First-principles data

crystal; space group; case; functional; remark; result; observed
tetragonal PbTiO3; P4mm; Bi substituting for Pb, 1 in 6; GGA-PBE; doubtful; "total spin moment ms of the cell 0.000 μ_B; largest local spin magnetic moment μ_spin 0.000 μ_B"; -
AlInO3; R3c; -; r²SCAN; -; "a-axis lattice constant 5.145 Å; unit cell dimension c 13.32 Å; density ρ 6.193 g/cm3; average distance from each atom to its closest neighbor 1.930 Å; shortest interatomic contact 1.887 Å"; -
SrBiTe2F; -; neutral Bi-on-Sr antisite in a sheet, 20-atom cell; GGA-PBEsol; doubtful: the moment doesn't fit the electron count, so bands are partly filled on this k-mesh; "total spin moment ms of the cell 0.778 μ_B; largest local spin magnetic moment μ_spin 0.100 μ_B"; -
cesium hexafluorobismuthate(11-20) surface; R-3; slab thickness = 12.4 Å; HSE06@PBE; -; calculated smallest valence-to-conduction band gap at the same k-point 5.015 eV; -
α-lithium oxide; -; -; GGA-PBEsol; -; "calculated width of the largest electronic gap close to EF 4.890 eV; calculated ε(lowest unoccupied) − ε(highest occupied) 4.890 eV"; band gap = 8.0 eV (single crystal)
cesium triiodide(001) surface; Pnma; slab thickness = 15.1 Å; r²SCAN; -; EA 4.04 eV; -
zinc germanium nitride(010) surface; P21/c; slab thickness = 6.4 Å; PET-OMAD-S+D3(BJ) (machine-learned potential); -; surface formation energy 1.71 J/m^2; -
Mo; Im-3m; (111) surface, 10.0 Å film; PET-OMAD-S (machine-learned potential); -; surface formation energy 3.22 J/m^2; Mo (bcc, Im-3m): mean surface energy = 2.2 J/m²
Hf3ZrSe8; C2/m; nanosheet, 2-layer; PBE+D3(BJ); -; ionization energy 5.45 eV; -
tetragonal iron telluride; P4/nmm; nanosheet, 1-layer; DFT-LDA; -; largest local spin magnetic moment μ_spin 1.799 μ_B; -
antimony telluride(100) surface; Immm; slab thickness = 6.5 Å; DFT-LDA; doubtful: it includes the strain energy of another functional's geometry; surface formation energy 0.37 J/m^2; -
CuPt-ordered In2PAs; -; neutral In_P, 28-atom cell, μi = μi(pure element); SevenNet-0 (machine-learned potential); -; E_form 1.41 eV; -
InGaSe2; R3m; Te_Se (next to 3 In), 1 out of 14; PBE+D3(BJ); -; "a-axis lattice constant 3.907 Å; unit cell dimension c 24.65 Å; mean dopant-site bond length (CN = 3) 2.795 Å; volume change per atom 1.716 %"; -
BiSb; R3m; (11-20) surface, 8.9 Å film; GGA-PBEsol; -; surface formation energy 0.37 J/m^2; -
silica(010) surface; Cc; slab thickness = 8.7 Å; HSE06@PBE; -; EA 4.05 eV; SiO2 (amorphous): electron affinity = 0.9 eV (300 K, approximate)
Mo2SSe3; Pmn21; Cl_Se (site 1 of 3), 1 out of 12; PET-OMat-S+D3(BJ) (machine-learned potential); -; substitution energy E_sub 0.02 eV; -
Zn3MoN4; Pmn21; -; rev-vdW-DF2; -; directionally averaged hole effective mass (harmonic mean) 1.506 mₑ; -
WMoO6; Pmc21; -; r2SCAN+rVV10; -; directionally averaged hole effective mass (harmonic mean) 1.714 mₑ; -
NbW2MoS8; P-6m2; -; PBE+D3(BJ); doubtful; D(E) averaged from about 0.4 eV below to about 0.4 eV above EF 0.187 states/eV per atom; -
Nb2HfO6; P42/mnm; neutral Vac_Hf, periodic cell with 36 atoms; HSE; doubtful; "total spin moment ms of the cell 0.250 μ_B; largest local spin magnetic moment μ_spin 0.060 μ_B"; -
Sn2GeSSe5; -; In_Sn (next to 2 S and 4 Se) in a sheet, 16.7% In doping; GGA-PBEsol; -; largest local spin magnetic moment μ_spin 0.128 μ_B; -
GaAl2Sb3(11-20) surface; P3m1; slab thickness = 8.8 Å; GGA-PBE; -; EA 4.00 eV; -
rutile hafnium oxide; P42/mnm; neutral O_i, O-rich limit, 24-atom supercell; GGA-PBEsol; -; E_form 1.31 eV; -
Al3In3P5As; P1; -; PBE+D3(BJ); -; conduction-band effective mass 0.23 mₑ; -